Within GGA-PBEsol, KF(110) surface (Fm-3m, cubic) (thickness t = 9.4 Å) is found to have an E_vac − E_CBM of 0.86 eV.
InGaNAs(11-20) surface (P3m1, trigonal) (thickness t = 7.5 Å) was studied in PBE+D3(BJ), where its E_vac − E_CBM equals 4.36 eV.
Within r²SCAN+D3(BJ), a two-dimensional structure of 3R-MoS2 (R3m, rhombohedral) (3L) (remark: doubtful) is found to have an E_vac − E_CBM of 4.46 eV. Experimentally, MoS2 (P63/mmc) has an electron affinity of 4 eV.
CsCd4P3(11-20) surface (R-3m, rhombohedral) (thickness t = 10.9 Å) was studied in r²SCAN, where its E_vac − E_CBM equals 3.59 eV.
GaAlP2(11-20) surface (R3m, rhombohedral) (thickness t = 11.7 Å) was studied in PBE+D3(BJ), where its E_vac − E_CBM equals 4.30 eV.
Within GGA-PBEsol, Ga2AlSbAs2(010) surface (Imm2, orthorhombic) (thickness t = 8.3 Å) is found to have an E_vac − E_CBM of 4.10 eV.
The (11-20) surface of Ge7C (P3m1) (9.5 Å film) was studied in r²SCAN, where its E_vac − E_CBM equals 4.45 eV.
A two-dimensional structure of WMoS4 was studied in GGA-PBE, where its E_vac − E_CBM equals 5.67 eV.
Within GGA-PBE, GeSi3C3Sn(11-20) surface (P3m1, trigonal) (thickness t = 8.3 Å) is found to have an E_vac − E_CBM of 4.18 eV.
Within HSE, Hg3SeTe2(11-20) surface (P3m1, trigonal) (thickness t = 9.1 Å) is found to have an E_vac − E_CBM of 4.21 eV.
A (110) thin film of BP (roughly 11 Å in thickness, outermost P sites occupied by N) was studied in vdW-DF-C09, where its E_vac − E_CBM equals 4.72 eV.
chalcostibite CuSbS2(100) surface (thickness t = 6.0 Å) was studied in GGA-PBEsol, where its E_vac − E_CBM equals 4.76 eV. In the lab, CuSbS2 (Pnma) shows an electron affinity of 3.43 eV (XPS).